At the DFT-r2SCAN level, interstitial F in Sc3GeN2 [P63/mmc] shows an E_bind (single F interstitial) of 3.09 eV, an excess volume of the cell with one added F atom over the pristine cell of 8.7 Å3 and a difference in total cell magnetic moment (with minus without one interstitial F atom) of 0.00 Bohr magnetons.
According to r2SCAN+rVV10, the F interstitial in ordered Hg0.75Cd0.25Te [P-43m] has an E_bind (single F interstitial) of 2.01 eV, an excess volume of the cell with one added F atom over the pristine cell of -3.5 Å3 and a difference in total cell magnetic moment (with minus without one interstitial F atom) of 0.00 Bohr magnetons.
According to DFT-r2SCAN, the F interstitial in Zr7Pt10 [Cmce] has an E_bind (single F interstitial) of 1.96 eV, an excess volume of the cell with one added F atom over the pristine cell of 11.7 Å3 and a difference in total cell magnetic moment (with minus without one interstitial F atom) of 0.00 Bohr magnetons.
According to DFT-r2SCAN, the F interstitial in PbZr2O2 [I4/mmm] has an E_bind (single F interstitial) of 3.26 eV, an excess volume of the cell with one added F atom over the pristine cell of 11.7 Å3 and a difference in total cell magnetic moment (with minus without one interstitial F atom) of 0.00 Bohr magnetons.
According to DFT-r2SCAN, interstitial F in cubic NiP2 [Pa-3] has an E_bind (single F interstitial) of 0.25 eV, an excess volume of the cell with one added F atom over the pristine cell of 13.7 Å3 and a difference in total cell magnetic moment (with minus without one interstitial F atom) of 0.00 Bohr magnetons.
According to DFT-r2SCAN, the F interstitial in α-aluminium oxide [R-3c] (remark: with the framework broken) has an E_bind (single F interstitial) of -3.03 eV.
At the DFT-r2SCAN level, the F interstitial in YMg4Pd [Pmma] shows an E_bind (single F interstitial) of 4.82 eV, an excess volume of the cell with one added F atom over the pristine cell of 6.1 Å3 and a difference in total cell magnetic moment (with minus without one interstitial F atom) of 0.00 Bohr magnetons.
At the DFT-r2SCAN level, the F interstitial in Fe7Pt6 [R-3m] shows an E_bind (single F interstitial) of -0.38 eV, an excess volume of the cell with one added F atom over the pristine cell of 18.1 Å3 and a difference in total cell magnetic moment (with minus without one interstitial F atom) of 2.11 Bohr magnetons.
According to DFT-r2SCAN, the F interstitial in Pt5In [Cmmm] has an E_bind (single F interstitial) of -1.09 eV, an excess volume of the cell with one added F atom over the pristine cell of 15.3 Å3 and a difference in total cell magnetic moment (with minus without one interstitial F atom) of 0.00 Bohr magnetons.
According to DFT-r2SCAN, the F interstitial in V3GaC2 [P63/mmc] has an E_bind (single F interstitial) of 1.19 eV, an excess volume of the cell with one added F atom over the pristine cell of 8.4 Å3 and a difference in total cell magnetic moment (with minus without one interstitial F atom) of 0.00 Bohr magnetons.
According to DFT-r2SCAN, the F interstitial in ζ-Fe2N-type tungsten semicarbide has an E_bind (single F interstitial) of -0.38 eV, an excess volume of the cell with one added F atom over the pristine cell of 10.6 Å3 and a difference in total cell magnetic moment (with minus without one interstitial F atom) of 0.00 Bohr magnetons.
According to DFT-r2SCAN, the F interstitial in Fe2Pt [I41/amd] has an E_bind (single F interstitial) of 2.09 eV, an excess volume of the cell with one added F atom over the pristine cell of 9.1 Å3 and a difference in total cell magnetic moment (with minus without one interstitial F atom) of 0.56 Bohr magnetons.
According to DFT-r2SCAN, interstitial F in Pd5Cd2Tl [I4/mmm] has an E_bind (single F interstitial) of 0.62 eV, an excess volume of the cell with one added F atom over the pristine cell of 18.4 Å3 and a difference in total cell magnetic moment (with minus without one interstitial F atom) of 0.00 Bohr magnetons.
At the DFT-r2SCAN level, interstitial F in Ni2Si3 [P63/mmc] (remark: with the framework broken) shows an E_bind (single F interstitial) of 0.63 eV.
According to DFT-r2SCAN, the F interstitial in ZrAl4C4 [P-3m1] has an E_bind (single F interstitial) of 1.31 eV, an excess volume of the cell with one added F atom over the pristine cell of 7.1 Å3 and a difference in total cell magnetic moment (with minus without one interstitial F atom) of 0.00 Bohr magnetons.
At the DFT-r2SCAN level, the F interstitial in Ag4Zn3Al2 [P-1] shows an E_bind (single F interstitial) of 2.54 eV, an excess volume of the cell with one added F atom over the pristine cell of 14.5 Å3 and a difference in total cell magnetic moment (with minus without one interstitial F atom) of 0.00 Bohr magnetons.